Simulation summary

aluminum antimonide (AlSb), substitutional nitrogen on the antimony site (NSb), neutral charge state, defect density 1×10²⁰ cm⁻³
functional: HSE06 (partly with r2SCAN force constants) + T-matrix and Boltzmann transport
remark: the same calculation in r2SCAN missed its lab check
lattice thermal conductivity at 200 K: 37.5 W/(m K)
lattice thermal conductivity at 400 K: 21.7 W/(m K)
lattice thermal conductivity at 600 K: 15.6 W/(m K)

gaseous Sb(OEt)2⁺, singlet, cation of: diethoxoantimony
functional: ωB97X-D3(BJ)
shortest Sb-O distance (center to ligand): 1.861 Å
longest Sb-O distance (center to ligand): 1.881 Å
O-Sb-O angle: 96 degrees

O(2×2)/Ru(0001) surface with hcp-site O at 1/4 ML coverage, C atom (in C14H17Ru; bonded to 3 C and Ru; one of 2 alike) of the adsorbed product of the step Ru(EtCp)2 → C14H17Ru* + H* (Ru(EtCp)2 dissociates at a C-H bond of an ethyl's CH3), adsorbed at a surface density of 0.99 × 10¹⁴ per cm²
functional: r2SCAN ΔSCF on r2SCAN+rVV10 geometries
remark: its lab check passed, but had no case like this; the product may have lower forms; the hole is probably overscreened in this small cell
core-level C 1s binding energy (from the Fermi level, calibrated to one measured line): 284.77 eV

freestanding 2H-phase WSe₂ monolayer with one Se atom replaced by C under 4% in-plane biaxial tension
functional: HSE06
most stable charge with Fermi level in mid gap: 0.00 e
highest stable charge: 0.00 e
lowest stable charge: -1 e

2×1-reconstructed Si₀.₅Ge₀.₅(100) surface, one Cl per dimer atom, etch step Cl2(g) → Cl (held as an anion, near the surface but with no covalent bond to it) + Cl (on the site's own Si and its neighbour Ge), with the surface's Si-Ge parted (the first reaction of Cl2 near the Si-Ge back bond of (*Ge)(*GeCl)(*Si)SiCl), A = 1.22 nm² per surface cell
functional: HSE06-D3(BJ)//r2SCAN+rVV10
remark: r2SCAN+rVV10 missed its lab check on barriers; another bond may react more easily; one random arrangement of the alloy
activation barrier (from the adsorbed state): 0.69 eV
transition-state energy (relative to the separated reactants): 0.48 eV
reverse barrier: 0.52 eV
overall barrier (largest rise from any state to a later one): 0.69 eV

InGaZnO₄ in the amorphous state, In atom (with a share of the trapped electrons; neighbours O at 2.13, 2.16 and 2.18 Å; nearest metal In at 2.80 Å; 3.43 Å from the defect) at interstitial H (charge -1; as a hydroxyl; nearest metals Zn at 2.2 Å, Ga at 2.4 Å, Ga at 2.6 Å, In at 2.7 Å and Ga at 3.1 Å)
functional: r²SCAN
remark: a learned potential made the glass; the structure isn't a minimum in HSE06; metals trap two of the electrons, and in HSE06 such forms are almost never as stable as charge +1; includes a lasting rearrangement of the glass
gain of s electrons in the atom's sphere (relative to the same atom without the defect): 0.13

an adlayer of PhMe on Mo(110), 1.75 nm² cell
functional: rev-vdW-DF2
remark: not checked against measurements; a forced packing, past saturation
mean adsorption energy per adsorbate (negative if bound) (2.9 per nm²): -1.84 eV

freestanding ZrO₂ thin film with (111) surfaces and 4 cation layers derived from the cubic P4̄3m structure, adsorbate-free, no symmetry breaking allowed
functional: r2SCAN+rVV10
remark: not checked against measurements; keeps its phase only while its symmetry is held
surface energy (mean of both faces): 1.39 J/m2
energy relative to the bulk monoclinic (P21/c) phase: 577.8 meV per cation
energy above the lowest structure found for this film: 10 meV per cation
magnitude of the difference between its faces' vacuum levels: 0.06 eV

monoclinic hafnium oxide (P2₁/c, No. 14), complex of a hydrogen interstitial defect and a hafnium vacancy (Hᵢ–V_{Hf}), charge -1, at a 3-fold site of O, C1 symmetry, local vibrational mode: the highest of 3, mainly a stretch of O-H
functional: RPBE at r2SCAN's lattice
remark: the structure may be metastable in r2SCAN; the structure changed as it relaxed
harmonic wavenumber: 3545 cm-1

(101) surface of α-cristobalite SiO₂ with a single-silanol density of 4.9 nm⁻², ordered monolayer of the silanetriol C11H26O4Si (O-H* + R-Si(OH)3 → O-Si(OH)2R* + H2O, R = 11-hydroxyundecyl)
functional: r2SCAN+rVV10 on rev-vdW-DF2 geometries
remark: this kind of calculation missed its lab check; the silanes aren't cross-linked
packing density with the lowest energy per molecule (out of 2.45 and 4.9): 4.90 molecules/nm²

gas-phase reaction Sc(Me-amd)3 → Sc(CH3NC(CH3)NCH2)(Me-amd) + HMe-amd, HMe-amd: N,N'-dimethylacetamidine, Me-amd: N,N'-dimethylacetamidinate
functional: r2SCAN-D4//PBE0-D3(BJ)
remark: the same calculation in ωB97M-V missed its lab check on main-group barriers; the saddle lies below the separated products; a bond opens before this saddle, over an unknown barrier
activation enthalpy at 298 K (one step): 178.6 kJ/mol

diamond-cubic Ge (Fd-3m), N on Ge's site next to P on Ge's site, at the measured lattice, charge 0, C3v symmetry, local vibrational mode: the 2nd highest of 3, 2-fold degenerate
functional: r²SCAN
share of the mode's kinetic energy (on the defect's P): 0.74
share of the mode's kinetic energy (on a Ge 2.37 Å from the defect's P, the highest in share of 3 such): 0.08
share of the mode's kinetic energy (on a Ge 2.37 Å from the defect's P, the 2nd highest in share of 3 such): 0.08
share of the mode's kinetic energy (on a Ge 2.37 Å from the defect's P, the 3rd highest in share of 3 such): 0.08